r²SCAN+rVV10 predicts that cubic YH$_{2}$(110) on tetragonal ZrAl$_{3}$(001) has a work of separation W$_{sep}$ of 1.52 J/m2, a minimum distance across the interface d$_{min}$ of 2.18 angstrom and a Φ(YH$_{2}$) − Φ(ZrAl$_{3}$) of -2.50 eV.